Simulation summary

r2SCAN predicts that Fe26Pt3 [R-3m] has a crystal density of 9.53 g cm⁻³, a ΔE vs. competing phases of 9 meV per atom, a cohesive energy E$_c$ of 4.87 eV atom⁻¹ and a DOS at the Fermi level of 0.50 per eV per atom.